Computed values

According to a mean-field microkinetic model on optB88-vdW//rev-vdW-DF2 (worse than guessing on published processes), thermal (non-plasma) ALD of TiSi2 on the Si/Ti-terminated C54-TiSi2(131) surface (lattice axes a < b < c), Ti(CH3)Cl3 first, then Si2Cl6, then H2 (doses: 10 Pa for 2 s then 100 Pa for 10 s then 100 Pa for 10 s, with 5 s purges) (remark: this model missed its lab check; depends on steps whose barriers are unknown; growth from the precursor alone may be false; the model has no sink for the precursor's carbon, so any that stays limits growth; saturation is unsure, as dense layers rebuild the surface; self-limited growth, off the film's composition) has a net GPC (Si, 300 °C) of 0.71 atoms/nm², a net GPC (Ti, 300 °C) of 0.70 atoms/nm², a net GPC (Si, 400 °C) of 1.8 atoms/nm² and a net GPC (Ti, 400 °C) of 1.7 atoms/nm².